Computed values

* Si–N hydrolysis (cluster: Si(NH2)3-NHSi(CH3)3, model for: SiCN, reagent and solvent: water), microsolvated by 3 additional waters, in pure water, associative channel: B3LYP-D4/C-PCM (remark: this method missed its lab check; ωB97M-V's Si-N barriers are far below those from measured etch rates) ΔG at 25 °C from the lower to the upper of the two points defining the ωB97M-V barrier 76.3 kJ mol⁻¹
* Si-C bond breaking in the Si(OH)3-CH2SiH3 model cluster for SiC or SiCO (etchant: HF, solvent: water), 1 further explicit water, etchant at 1 mol/L, dissociative path: B3LYP-D4/C-PCM (remark: this method missed its lab check) ΔG at 25 °C from the lower to the upper of the two points defining the ωB97M-V barrier 166.4 kJ mol⁻¹
* Si-N bond-breaking reaction in wet etching of silicon nitride by aqueous F⁻ (cluster model Si(OH)2F-NHSiH3), associative attack at 1 molar etchant, with 3 more water molecules included explicitly: B3LYP-D4/C-PCM (remark: this method missed its lab check; ωB97M-V's Si-N barriers are far below those from measured etch rates) ΔG at 25 °C from the lower to the upper of the two points defining the ωB97M-V barrier 52.7 kJ mol⁻¹
* aqueous cleavage of the Zn-O bond of Zn(OH)(H2O)2-OIn(OH)2(H2O) (a cluster model of an oxide of In, Ga, Zn or Sn, such as IGZO or ITO) by H2O2 (keeping its O-O bond), 3 additional explicit water molecules, 1 M etchant, pathway in which the metal first binds the incoming group: B3LYP-D4/C-PCM (remark: this method missed its lab check; the metal has fewer neighbors than in many solids, so may react far more easily than its film; the metal may hold too few waters; ωB97M-V's barriers on metals are below measured ones; forms with a further bridge, which can be much lower, were left out) ΔG at 25 °C from the lower to the upper of the two points defining the ωB97M-V barrier 34.4 kJ mol⁻¹